First-principles data

r2SCAN with HSE06 band edges predicts that the magnesium self-interstitial in beta-MgMoO4 (growth conditions giving the lowest defect formation energy) has an energy of defect formation with the Fermi level at the gap centre of 0.89 eV.